DFT results

(100)-oriented In8Zn surface in I4/mmm, tetragonal, 9.9 Å thick layer by PET-OMAD-S (machine-learned potential) => surface energy γ 0.47 J/m²
(010)-oriented Y2MgTe4 surface in C2/m, monoclinic, 4.3 Å thick layer by r2SCAN => surface energy γ 0.34 J/m²
(100)-oriented PtLa3Te2 surface in I4/mmm, tetragonal, 4.5 Å thick layer by PET-OMat-S (machine-learned potential) => surface energy γ 0.67 J/m²
(110)-oriented PdPt4Fe surface in P4/mmm, tetragonal, 7.7 Å thick layer by r2SCAN => surface energy γ 2.05 J/m²
(10-10)-oriented GaNiHf surface in P-62m, hexagonal, 5.9 Å thick layer by PBEsol => surface energy γ 2.47 J/m²
(100)-oriented AlAgMg2S4 surface in I-42m, tetragonal, 11.3 Å thick layer by r2SCAN+rVV10 => surface energy γ 1.07 J/m²
(100)-oriented Mo4Sc3 surface in I4/mmm, tetragonal, 7.9 Å thick layer by HSE06 (remark: doubtful: it includes the strain energy of another functional's geometry) => surface energy γ 2.25 J/m²
(010)-oriented Ni3Pd surface in C2/m, monoclinic, 3.9 Å thick layer by HSE06 (remark: doubtful: it includes the strain energy of another functional's geometry) => surface energy γ 1.66 J/m²
(110)-oriented Ag2Au3Ba3 surface in Cmcm, orthorhombic, 8.8 Å thick layer by r2SCAN+D3(BJ)-ATM => surface energy γ 0.72 J/m²
(110)-oriented Pd3Sc2Y surface in P4/mmm, tetragonal, 9.4 Å thick layer by PBEsol => surface energy γ 1.21 J/m²
(110)-oriented Ni5Fe surface in P4/mmm, tetragonal, 6.9 Å thick layer by EAM (force field) => surface energy γ 1.81 J/m²
(11-20)-oriented PdIrRu surface in P3m1, trigonal, 6.8 Å thick layer by HSE06 (remark: doubtful: it includes the strain energy of another functional's geometry) => surface energy γ 2.67 J/m²
(010)-oriented Cu5Sc6Mg surface in Cmmm, orthorhombic, 6.9 Å thick layer by r2SCAN => surface energy γ 1.37 J/m²
(100)-oriented AlInSr6 surface in I4/mmm, tetragonal, 14.3 Å thick layer by PET-OMat-S (machine-learned potential) => surface energy γ 0.33 J/m²
(11-20)-oriented dihafnium sulfide surface in P-3m1, trigonal, 5.1 Å thick layer by HISS+SOC (remark: doubtful: it includes the strain energy of another functional's geometry) => surface energy γ 1.97 J/m²
(001)-oriented PdRa2O3 surface in Immm, orthorhombic, 13.5 Å thick layer by r2SCAN => surface energy γ 0.43 J/m²